{"formula": "beta-Si3N4", "case": "arsenic at the silicon position, charge -2, spin 1/2, about C1 symmetry, nucleus: N with 3 Si at 1.72 to 1.75 Å, 3.06 Å from the atom with the most spin", "xc": "PBEsol on HSE06 geometries", "remark": "this charge is never the stable one", "¹⁴N isotropic hyperfine coupling constant [MHz]": 5.15, "¹⁴N anisotropic hyperfine constant b (A∥ = a + 2b) [MHz]": 1.84, "¹⁴N NQCC [MHz]": -2.24, "integrated spin magnetization in the atom's Voronoi volume [electrons]": 0.049}